Calculated properties

Formula & Space group & Functional & Shear modulus [GPa] & Elastic modulus (E) [GPa] \\
\hline
NaThAgAs$_2$ & P3m1 & r2SCAN meta-GGA & 25 & 58 \\
Pr$_2$Dy$_2$Bi$_2$O$_8$BrCl & P4mm & r2SCAN meta-GGA & 35 & 88 \\
LaPr$_4$Ga & P4/mmm & r2SCAN meta-GGA & 21 & 53 \\
Mn$_2$Al$_8$C$_5$ & R$\bar{3}$m & r2SCAN meta-GGA & 83 & 203 \\